Compound, Space group, Theory, Remark, Energy of mixing from TiVSi4 and TiTaSi4 in the F222 structure [meV/atom]
Ti2TaVSi8, "C222, #21", r²SCAN, doubtful: it includes the strain energy of another functional's geometry, 2.213